Calculated properties

| Compound | Space group | Functional | Remark | ΔH_mix relative to Sr3V2O7 (I4/mmm) and Ca3V2O7 (I4/mmm) [meV/atom] |
|---|---|---|---|---|
| V4Ca3Sr3O14 | Cmmm, No. 65 | BEEF-vdW | doubtful: it includes the strain energy of another functional's geometry | 8.300 |